Computed values

Q: What does DFT-r2SCAN give for CaNiZn intermetallic (No. 12)?
A: The closest Ni–Ni contact distance is 2.39 angstrom, the minimum Ni–Zn interatomic distance is 2.42 angstrom and the minimum Ca–Ni interatomic distance is 2.78 angstrom.

Q: What does r2SCAN+rVV10 give for C₁₂H₁₀CuN₆O₃ (No. 2)?
A: The minimum O–H interatomic distance is 0.97 angstrom, the minimum C–H interatomic distance is 1.08 angstrom, the closest N–N contact distance is 1.16 angstrom, the minimum C–O interatomic distance is 1.23 angstrom, the minimum C–N interatomic distance is 1.33 angstrom and the minimum Cu–N interatomic distance is 1.95 angstrom.

Task: estimate the DFT-r2SCAN result for Ba₂MgIn intermetallic (No. 225).
Answer: minimum Ba–In interatomic distance 3.72 angstrom and minimum Ba–Mg interatomic distance 3.72 angstrom

Q: What does DFT-r2SCAN give for Y₄SiCSb (No. 63)?
A: The minimum Y–C interatomic distance is 2.37 angstrom, the minimum Y–Si interatomic distance is 3.02 angstrom and the minimum Y–Sb interatomic distance is 3.05 angstrom.